We ran r²SCAN ΔSCF on an O atom (neighbours Ga at 1.86 Å (which has 5 O), Zn at 1.97 Å (4 O), Zn at 2.14 Å (5 O), In at 2.20 Å (5 O)) in amorphous InGaZnO4 (defect-free, quenched sample 6) (remark: not checked against measurements; a learned potential made the glass) and found that its ΔE$_{B}$(O 1s) with respect to the pristine-film O average is 0.04 eV.

When an O atom (in C7H9O2Si; bonded to C and Si; accepting an H bond from O) of the adsorbed product of the step O-SiPh(OMe)2* + H2O → O-SiPh(OH)(OMe)* + MeOH (earlier: SiPh(OMe)3 binds at O-H and loses OMe as MeOH) on (101) face of alpha-cristobalite SiO$_{2}$ carrying 4.9 hydroxyls per square nanometre as single silanols (surface concentration Γ = 0.61 nm⁻²) is calculated with HSE06 ΔSCF on r²SCAN+rVV10 geometries (remark: not checked against measurements; the product may have lower forms), the core-level O 1s binding-energy shift (relative to O bonded to C and Si in gaseous SiPh(OMe)3) is 0.18 eV.